| Formula | Space group | Functional | Result |
|---|---|---|---|
| CoMnO4 | Pmc21 | HSE06 | largest absolute integrated magnetization in any Mn atomic sphere 2.68 Bohr magnetons; largest absolute integrated magnetization in any Co atomic sphere 1.11 Bohr magnetons |
| trigonal Cs$_{3}$Sr(BO$_{3}$)$_{2}$ | P-3m1 | HSE06 | largest absolute integrated magnetization in any O atomic sphere 0.12 Bohr magnetons |
| MgFeSi4O10 | P4/ncc | HSE06 | largest absolute integrated magnetization in any Fe atomic sphere 3.48 Bohr magnetons |
| monoclinic Mg$_{3}$Mn$_{3}$(AsO$_{4}$)$_{4}$ | P2$_{1}$/c | HSE06 | largest absolute integrated magnetization in any Mn atomic sphere 4.18 Bohr magnetons |
| orthorhombic KCuF$_{5}$ | Immm | HSE06 | largest absolute integrated magnetization in any Cu atomic sphere 0.58 Bohr magnetons |
| KCoTiO4 | I-4 | HSE06 | largest absolute integrated magnetization in any Co atomic sphere 2.92 Bohr magnetons; largest absolute integrated magnetization in any O atomic sphere 0.15 Bohr magnetons |
| PbY6O12 | P-1 | HSE06 | largest absolute integrated magnetization in any O atomic sphere 0.46 Bohr magnetons |
| monoclinic Ba$_{3}$CoTc$_{2}$O$_{9}$ | C2/m | HSE06 | largest absolute integrated magnetization in any Co atomic sphere 2.65 Bohr magnetons; largest absolute integrated magnetization in any Tc atomic sphere 1.01 Bohr magnetons; largest absolute integrated magnetization in any O atomic sphere 0.17 Bohr magnetons |
| TlIn2PaSe4 | P2/m | HSE06 | largest absolute integrated magnetization in any Pa atomic sphere 0.83 Bohr magnetons |
| rhombohedral La$_{2}$MgMnO$_{6}$ | R-3 | HSE06 | largest absolute integrated magnetization in any Mn atomic sphere 2.59 Bohr magnetons |
| tetragonal BaGdCo$_{2}$O$_{5}$ | P4/mmm | HSE06 | largest absolute integrated magnetization in any Gd atomic sphere 6.91 Bohr magnetons; largest absolute integrated magnetization in any Co atomic sphere 2.24 Bohr magnetons |
| orthorhombic Na$_{2}$NiPdF$_{8}$ | Cmmm | HSE06 | largest absolute integrated magnetization in any Ni atomic sphere 1.72 Bohr magnetons |
| rhombohedral Mn$_{3}$SnBr$_{8}$ | R-3m | HSE06 | largest absolute integrated magnetization in any Mn atomic sphere 4.58 Bohr magnetons |
| FeV2O6 | P21/c | HSE06 | largest absolute integrated magnetization in any Fe atomic sphere 3.93 Bohr magnetons; largest absolute integrated magnetization in any V atomic sphere 0.72 Bohr magnetons; largest absolute integrated magnetization in any O atomic sphere 0.11 Bohr magnetons |
| cubic Na$_{6}$MnI$_{2}$Br$_{6}$ | Fm-3m | HSE06 | largest absolute integrated magnetization in any Mn atomic sphere 4.60 Bohr magnetons |
| monoclinic K$_{3}$Na$_{2}$RhF$_{9}$ | C2/m | HSE06 | largest absolute integrated magnetization in any Rh atomic sphere 0.62 Bohr magnetons |
| monoclinic BaMgWF$_{7}$ | P2$_{1}$/c | HSE06 | largest absolute integrated magnetization in any W atomic sphere 1.46 Bohr magnetons |
| PtV3O9 | C2/c | HSE06 | largest absolute integrated magnetization in any V atomic sphere 0.26 Bohr magnetons; largest absolute integrated magnetization in any Pt atomic sphere 0.20 Bohr magnetons |
| Ag2IrCl2F4 | P-1 | HSE06 | largest absolute integrated magnetization in any Ir atomic sphere 0.53 Bohr magnetons |
| triclinic Mg$_{2}$FeTeO$_{6}$ | P1 | HSE06 | largest absolute integrated magnetization in any Fe atomic sphere 3.41 Bohr magnetons |
| Li2Ca3BiO6 | C2/m | HSE06 | largest absolute integrated magnetization in any O atomic sphere 0.15 Bohr magnetons; largest absolute integrated magnetization in any Bi atomic sphere 0.13 Bohr magnetons |
| triclinic RbPtH$_{2}$Cl$_{8}$ | P-1 | HSE06 | largest absolute integrated magnetization in any Cl atomic sphere 0.34 Bohr magnetons |
| BaNb(PO4)2 | C2/m | HSE06 | largest absolute integrated magnetization in any Nb atomic sphere 0.47 Bohr magnetons |
| rhombohedral Co$_{2}$PdRhSe$_{6}$ | R3 | HSE06 | largest absolute integrated magnetization in any Co atomic sphere 1.07 Bohr magnetons; largest absolute integrated magnetization in any Se atomic sphere 0.12 Bohr magnetons |